Simulation summary

| crystal | symmetry | case | functional | result |
|---|---|---|---|---|
| NbTiC | R3m, #160 | - | DFT-PBEsol | DOS near EF (about ±0.2 eV) 0.731 states/eV per atom; mean carrier speed at the Fermi energy 3.333 10⁵ m/s; Hill shear modulus 32.06 GPa; Hill-averaged Young's modulus 90.88 GPa; C11 328.4 GPa; C12 135.0 GPa |
| PtTa₃N | Pmmm, #47 | in the unit cell of V₃PtN | r²SCAN+SOC | DOS near EF (about ±0.2 eV) 0.553 states/eV per atom |
| Ag₄RuTi₃ | P4/mmm, #123 | in the unit cell of Ti₃RuPd₄ | DFT-PBEsol | DOS near EF (about ±0.2 eV) 0.715 states/eV per atom; spin polarisation of the electronic states near the Fermi level -0.13 %; largest single-site spin moment (m_max) 0.427 μ_B |
| BiInO₂ | P6₃/mmc, #194 | (112̄0) in-plane biaxial strain of -1.2% | DFT-r2SCAN | DOS near EF (about ±0.2 eV) 0.130 states/eV per atom; total energy per atom referenced to zero strain 2.964 meV atom⁻¹; half-trace of the in-plane stress tensor (compression negative) -2.315 GPa |
| CSi₃Ge₄ | P3m1, #156 | - | DFT-HSE06 | DOS near EF (about ±0.2 eV) 0.047 states/eV per atom |
| PdPtAl₂ | P4/mmm, #123 | - | HSEsol | DOS near EF (about ±0.2 eV) 0.262 states/eV per atom; mean carrier speed at the Fermi energy 11.99 10⁵ m/s |
| Pt₄YMg | F4̄3m, #216 | in the unit cell of MgYNi₄ | DFT-PBEsol | DOS near EF (about ±0.2 eV) 0.372 states/eV per atom |
| Y4ZrCu | P4/mmm | on the lattice of Sc4ZrCu | DFT-PBEsol | DOS near EF (about ±0.2 eV) 1.024 states/eV per atom; polarization-averaged intraband plasma energy 4.027 eV; ħω_p,ab 4.332 eV; ωp ∥ c 3.334 eV; directionally averaged resistivity–mean free path product 11.67 10⁻¹⁶ Ω m²; resistivity–mean free path product in the basal plane 9.780 10⁻¹⁶ Ω m² |